DFT results

We ran PW6B95-D3(BJ)//ωB97X-D3(BJ) on gaseous Ru(NH2)2Cl2(CO)2 and found that its E(triplet) − E(singlet) is 45.2 kJ/mol.
We ran PBE0-D3(BJ)//ωB97X-D3(BJ) on gaseous RuO(CH2CHCHCH2)(CO)2 and found that its E(triplet) − E(singlet) is 22.4 kJ/mol.